First-principles data

| compound | symmetry | method | result |
|---|---|---|---|
| Dy₂Te₅O₁₃ | #2 | r²SCAN+rVV10 | effective mass of electrons at an angle of 13° to [01−1] 0.88 m0; effective mass of electrons at an angle of 21° to [110] 1.5 m0; effective mass of electrons at an angle of 21° to [1−1−1] 2.1 m0 |
| Zn₄PdY | #216 | r²SCAN | Y-site Vzz 0.00 ×10²¹ V/m²; Pd-site Vzz 0.00 ×10²¹ V/m²; Zn-site Vzz -1.77 ×10²¹ V/m²; quadrupole asymmetry parameter for zinc 0.00; Zn NQCC (absolute value) 5.21 MHz; highest nuclear quadrupole resonance frequency of zinc 1.56 MHz |
| Be₈Os₃Ta | #156 | r²SCAN | imaginary dielectric function ε2 (interband only) at 3 eV 19; imaginary dielectric function ε2 (interband only) at 5 eV 11 |
| Fe₂KCsCl₈ | #12 | r²SCAN+U+rVV10 shifted to the HSE06 gap | direct absorption edge (α = 1 μm⁻¹) 3.78 eV; calculated absorption threshold measured from the band-gap energy 0.13 eV; direct absorption edge (α = 10 μm⁻¹) 3.91 eV; α_dir(589 nm) 0.00 per μm; photovoltaic efficiency limit of a 0.5 μm film from direct optical transitions 0.3 % |